clean AlN(10-10) surface, recoil ejection of N from the surface, one trajectory with 11.28 eV imparted along the outward normal to the topmost atom, N, held to the surface by 3 N-Al bonds, 0.93 nm² surface cell at 0 K by r²SCAN molecular dynamics => F$_{restoring}$ on N at t = 4.4 fs 4.72 eV/Å, F$_{restoring}$ on N at t = 9.35 fs 6.36 eV/Å, F$_{restoring}$ on N at t = 14.42 fs 5.84 eV/Å, F$_{restoring}$ on N at t = 21.83 fs 1.75 eV/Å, F$_{restoring}$ on N at t = 30.13 fs 1.36 eV/Å, F$_{restoring}$ on N at t = 39.3 fs 1.05 eV/Å